DFT results

| compound | space group | system | method | remark | result |
|---|---|---|---|---|---|
| LiGeBS4 | I-4 | - | r2SCAN | - | ΔEf -0.70 eV/atom |
| ScPtCd | Cmcm | - | r2SCAN | - | bulk modulus K 115 GPa |
| LiPt2Be2 | I4/mmm | (105) surface | r2SCAN | perhaps lowered by a distortion | E_surf 0.64 J m-2 |
| ordered CaSe0.5S0.5 | R-3m | - | r2SCAN | - | calculated electronic band gap 2.56 eV |